Simulation summary

Ti9Mn2Ru18B8 in P4/mbm | DFT (r2SCAN) | formation enthalpy -0.63 eV per atom
tetragonal SbSc₅Sn₂ in I4/mcm | DFT (r2SCAN) | formation enthalpy -0.73 eV per atom
orthorhombic Br₅I₇Sr₆ in Amm2 | r²SCAN+rVV10 | formation enthalpy -2.09 eV per atom
tetragonal Al₂IrPdSr in P4/nmm | DFT (r2SCAN) | formation enthalpy -0.78 eV per atom
hexagonal Ag₂BaPt₃ in P6/mmm | DFT (r2SCAN) | formation enthalpy -0.47 eV per atom
tetragonal Al₃CrNi₁₂ in P4/mmm | DFT (r2SCAN) | formation enthalpy -0.32 eV per atom
tetragonal ScTc₂U in P4/mmm | DFT (r2SCAN) | formation enthalpy -0.25 eV per atom
monoclinic Ba₂CuO₈P₂ in C2/m | r²SCAN+U | formation enthalpy -2.77 eV per atom
triclinic C₁₀H₄Br₄N₂ in P1̄ | r²SCAN+rVV10 | formation enthalpy 0.12 eV per atom
Mg4RhIrGe2 in P-6m2 | DFT (r2SCAN) | formation enthalpy -0.52 eV per atom
Ca3AlP3 in P-1 | r²SCAN+rVV10 | formation enthalpy -1.17 eV per atom
orthorhombic Au₂PdZn₄ in Cmmm | DFT (r2SCAN) | formation enthalpy -0.28 eV per atom
triclinic BiCu₂O₆V in P1̄ | r²SCAN+U | formation enthalpy -1.53 eV per atom
tetragonal Au₂EuGe₂ in I4/mmm | DFT (r2SCAN) | formation enthalpy -0.54 eV per atom
tetragonal In₄NSr₉ in I4/m | DFT (r2SCAN) | formation enthalpy -0.49 eV per atom
orthorhombic F₇Sc₂Tl in Cmmm | DFT (r2SCAN) | formation enthalpy -3.82 eV per atom